Simulation summary

Sn4Cu2Pd [C2/m]
functional: r2SCAN
ΔH_f: -0.10 eV/atom

BiSr2SbO2Te3 [Cm]
functional: PBEsol
ΔH_f: -1.40 eV/atom

V2Ti2O7 [C2/m]
functional: MS0
remark: doubtful: it includes the strain energy of another functional's geometry
ΔH_f: -2.97 eV/atom

MoWTi2S8 [Imm2]
functional: MACE-MPA-0 (machine-learned potential)
remark: doubtful: it includes the strain energy of another functional's geometry
ΔH_f: -0.94 eV/atom

W2TaHfSi4 [Pmmm]
functional: OFR2
remark: doubtful: it includes the strain energy of another functional's geometry
ΔH_f: -0.05 eV/atom

Si2BGe [C2/m]
functional: PBEsol
remark: doubtful: a label or description may not fit the structure that was computed
ΔH_f: 0.82 eV/atom

Sc2NiAl4Ge2 [I4/mmm]
functional: LAK
remark: doubtful: it includes the strain energy of another functional's geometry
ΔH_f: -0.53 eV/atom

Co6MoTa [I4mm]
functional: PBEsol
ΔH_f: -0.14 eV/atom

Co3Cr [Pm-3m]
functional: LDA
ΔH_f: -0.04 eV/atom

NiMnCoFe3 [P4mm]
functional: RPA@PBEsol
remark: doubtful: it includes the strain energy of another functional's geometry
ΔH_f: 0.04 eV/atom

AgCuMgI4 [Aem2]
functional: PBEsol
ΔH_f: -0.69 eV/atom

CsKGe2As2 [P3m1]
functional: HSE06
remark: doubtful: it includes the strain energy of another functional's geometry
ΔH_f: -0.31 eV/atom

NiRuMoW [Pmm2]
functional: r2SCAN
ΔH_f: 0.09 eV/atom

Cd2BaRb2Se4 [C2/m]
functional: PBEsol
ΔH_f: -1.13 eV/atom

UCu2Si2 [I4/mmm]
functional: r2SCAN
ΔH_f: -0.43 eV/atom

MoSnNa2N4 [I-4]
functional: RPA@r2SCAN
ΔH_f: -0.19 eV/atom

PtV7 [I4/mmm]
functional: MACE-MPA-0 (machine-learned potential)
ΔH_f: -0.21 eV/atom

Pb2ZnSn3S6 [C2/m]
functional: PET-MAD-S 1.6 (machine-learned potential)
ΔH_f: -0.56 eV/atom

Sr5S4Se [C2/m]
functional: PBEsol
ΔH_f: -2.16 eV/atom

Ti2CrSiC4 [P3m1]
functional: SCAN
remark: doubtful: it includes the strain energy of another functional's geometry
ΔH_f: -0.12 eV/atom

V2Ba3O7 [I4/mmm]
functional: SOGGA11
remark: doubtful: it includes the strain energy of another functional's geometry
ΔH_f: -2.25 eV/atom

P4Se2S3 [C2/c]
functional: r2SCAN-L
remark: doubtful: it includes the strain energy of another functional's geometry
ΔH_f: -0.03 eV/atom

AlIn5P3Sb3 [P3m1]
functional: MACE-MPA-0 (machine-learned potential)
ΔH_f: -0.14 eV/atom

Al3NiFe2U3 [P-62m]
functional: MACE-MPA-0 (machine-learned potential)
ΔH_f: -0.25 eV/atom